First-principles data

Within r²SCAN, Sn$_2$CaSrO$_6$ [No. 225] is found to have an electron effective mass of 0.23 m_e.
Zn$_2$Mg$_3$O$_5$ [No. 12] (+3% uniaxial strain along [001]) was studied in PBEsol (remark: doubtful), where its hole mass (harmonic mean over directions) equals 0.982 m_e.
Within PBEsol, GaYScN$_3$ [No. 156] (remark: without LO-TO splitting) is found to have a highest zone-center phonon of 612 cm-1.
SnCdO2 [P4mm] (on the lattice of SnZnO2) was studied in optB88-vdW, where its elastic constant C11 equals 37.76 GPa, its elastic constant C12 equals 77.03 GPa, its elastic constant C13 equals 10.61 GPa, its elastic constant C33 equals 22.69 GPa and its elastic constant C44 equals -29.88 GPa.